{"formula": "manganese antimony telluride(001) surface", "sg": "No. 12", "case": "outermost layer Te, subsurface Sb, from the bulk band edges", "xc": "HSE06 hybrid DFT", "ionisation energy [eV]": 4.71}
{"formula": "BaMg2OsH8(102) surface", "sg": "No. 131", "case": "outermost layer half a plane of H, subsurface Ba, from the bulk band edges", "xc": "r2SCAN meta-GGA", "ionisation energy [eV]": 4.57}
{"formula": "strontium gallium tantalate(110) surface", "sg": "No. 87", "case": "outermost layer O, subsurface GaTaO2, from the bulk band edges", "xc": "r2SCAN meta-GGA", "ionisation energy [eV]": 6.53}
{"formula": "LaAuSe2(110) surface", "sg": "No. 57", "case": "outermost layer 2 Se, subsurface LaSe, from the bulk band edges", "xc": "HSE06 hybrid DFT", "ionisation energy [eV]": 5.51}